Simulation summary

| formula | space group | theory | result |
|---|---|---|---|
| beta-Nb3Br8 | - | r²SCAN+rVV10 | ab-plane hole mass 7.7 m_0; effective mass of holes in the c direction 3.8 m_0 |
| MnNa3Cl6 | #14 | r²SCAN+U | hole effective mass along the b axis 4.8 m_0; effective mass of holes at an angle of 20° to [101] 12 m_0 |
| YAgSeS | R-3m | r2SCAN | ab-plane hole mass 1.1 m_0; effective mass of holes in the c direction 2.0 m_0 |
| ZrMgCl6 | #163 | r²SCAN+rVV10 | ab-plane hole mass 5.0 m_0; effective mass of holes in the c direction 1.1 m_0 |
| Cu2Ho2O5 | #33 | r2SCAN | effective mass of holes in the c direction 10 m_0; a-axis hole mass mh,a 11 m_0; hole effective mass along the b axis 18 m_0 |
| Mn7Si3O14 | #4 | r²SCAN+U | a-axis hole mass mh,a 19 m_0 |
| V3O13P3 | #11 | r²SCAN+U | hole effective mass along the b axis 9.2 m_0 |
| Bi2Tl3Cl9 | #150 | r²SCAN+rVV10 | ab-plane hole mass 2.9 m_0; effective mass of holes in the c direction 0.61 m_0 |
| Cs3OAt | P63/mmc | r²SCAN+rVV10 | ab-plane hole mass 25 m_0; effective mass of holes in the c direction 6.0 m_0 |
| Ac2CrO6 | C2/c | r2SCAN | hole effective mass along the b axis 2.1 m_0; effective mass of holes in the c direction 2.6 m_0; mh* normal to the bc plane 40 m_0 |
| SrRb2I2Cl2 | #139 | r²SCAN+rVV10 | ab-plane hole mass 3.3 m_0; effective mass of holes in the c direction 4.8 m_0 |
| C16H28N6O18P4Zn2 | #2 | r²SCAN+rVV10 | mh* along [1−10] 21 m_0 |
| orthorhombic MgGeN2 | Pna21 | r2SCAN | effective mass of holes in the c direction 0.48 m_0; hole effective mass along the b axis 2.7 m_0; a-axis hole mass mh,a 3.6 m_0 |
| Rb2TlZnCl5 | I4/mcm | r²SCAN+rVV10 | ab-plane hole mass 20 m_0; effective mass of holes in the c direction 0.51 m_0 |
| KHg2AlBr4 | P1 | r²SCAN+rVV10 | hole effective mass at 2° from the a axis 0.17 m_0; hole mass mh at 12° off the b-axis 2.9 m_0; mh at 12° to the (001) plane normal 3.9 m_0 |
| Ce2Br5 | P21/m | r²SCAN+U | hole effective mass at 2° from the a axis 2.6 m_0; hole effective mass along the b axis 4.6 m_0; mh at 2° to the (001) plane normal 25 m_0 |
| C13H23ClO | #4 | r²SCAN+rVV10 | hole effective mass along the b axis 12 m_0; hole effective mass at 2° from the a axis 14 m_0 |
| C9H9CuNO2S | #2 | r²SCAN+rVV10 | effective mass of holes at an angle of 20° to [11−1] 9.8 m_0; effective mass of holes at an angle of 21° to [1−10] 30 m_0 |
| Tl4KF5 | #87 | r2SCAN | ab-plane hole mass 1.6 m_0; effective mass of holes in the c direction 1.1 m_0 |
| Rb2NiMnCl6 | R-3m | r²SCAN+U+rVV10 | ab-plane hole mass 2.3 m_0; effective mass of holes in the c direction 5.5 m_0 |
| KInP | C2/m | r²SCAN+rVV10 | hole effective mass at 15° from the a axis 0.44 m_0; hole effective mass along the b axis 2.6 m_0; mh at 15° to the (001) plane normal 2.6 m_0 |
| V5Mg8O16 | #1 | r²SCAN+U | mh* along [1−10] 40 m_0 |
| Ag6CaF8 | #148 | r2SCAN | ab-plane hole mass 15 m_0; effective mass of holes in the c direction 36 m_0 |
| Ag2Rb2SeS | #38 | r²SCAN+rVV10 | hole effective mass along the b axis 0.75 m_0; a-axis hole mass mh,a 1.4 m_0; effective mass of holes in the c direction 8.4 m_0 |